{"compound": "RuPd3Si2Ge2", "space_group": "Pm", "method": "revTPSS", "remark": "doubtful: it includes the strain energy of another functional's geometry", "formation energy referenced to the Pm phases of RuPd3Ge4 and RuPd3Si4 [meV per atom]": 23.64}
{"compound": "RuPd3SiGe3", "space_group": "Pm", "method": "LDA", "remark": "doubtful: it includes the strain energy of another functional's geometry", "formation energy referenced to the Pm phases of RuPd3Ge4 and RuPd3Si4 [meV per atom]": 8.308}